crystal  method  remark  W_sep [J/m²]
hexagonal Co(0001)/cubic GeTe(111) stack  r2SCAN+rVV10  this method failed a lab check: work of separation  1.50